DFT results

the reaction Ta(Cp)* → Ta* + (Cp)* on Si-terminated TaSi2(10-12) precovered with 15.7 Si per nm² (1.53 nm² cell) was studied in harmonic transition-state theory on RPBE//rev-vdW-DF2 (remark: the surface itself rearranges; the layer has a lower arrangement that the search missed; the layer is metastable; DFT didn't follow the whole path), where its log10 of the forward rate constant in s⁻¹ (200 °C) equals -23.8, its log10 of the forward rate constant in s⁻¹ (300 °C) equals -17.3 and its log10 of the forward rate constant in s⁻¹ (400 °C) equals -12.7.